DFT results

Q: What does r²SCAN give for Ga3Rh4Sn (I4/mmm)?
A: The mean imaginary part of the interband dielectric function from 800 to 2500 nm is 15.